Task: estimate the r2SCAN meta-GGA result for Sc substituting for Si at the Si core of an intrinsic (vacancy-type) Frank partial in SiC (space group P63mc, no. 186) (4H polytype, Burgers vector 1/4[0001], line along ⟨11-20⟩, fault plane (0001), lowest core structure found, one defect per 12.3 Å of line) (remark: not checked against measurements).
Answer: charge transition level ε(+1/0) at the dislocation core, relative to the bulk VBM 0.87 eV, charge transition level ε(0/-1) at the dislocation core, relative to the bulk VBM 1.48 eV and charge transition level ε(0/-1) in the bulk, relative to the VBM 0.24 eV

Task: estimate the r2SCAN meta-GGA result for Ni_Ga substitutional defect in the Ga core of a 60° full dislocation in GaAs (space group F-43m, no. 216) (Burgers vector 1/2⟨110⟩, line along ⟨110⟩, glide plane (111), core structure: glide set, with a 5/7 ring and a single period, one defect per 16.0 Å of line) (remark: not checked against measurements).
Answer: charge transition level ε(0/-1) in the bulk, relative to the VBM 0.29 eV

Q: What does r2SCAN meta-GGA give for Ru on an interstitial site at the Frank sessile partial dislocation of interstitial type in Si (space group Fd-3m, no. 227) (Burgers vector 1/3⟨111⟩, line along ⟨110⟩, fault plane (111), core structure: 5/7 ring, with every atom fourfold, one defect per 15.4 Å of line) (remark: not checked against measurements)?
A: The charge transition level ε(0/-1) in the bulk, relative to the VBM is 0.77 eV.

Task: estimate the r2SCAN meta-GGA result for Cu_i at the As core of the perfect 60° dislocation in AlAs (space group F-43m, no. 216) (Burgers vector 1/2⟨110⟩, line along ⟨110⟩, glide plane (111), core structure: glide set, with a 5/7 ring and a single period, one defect per 16.1 Å of line) (remark: not checked against measurements).
Answer: charge transition level ε(+1/-1) in the bulk, relative to the VBM 1.80 eV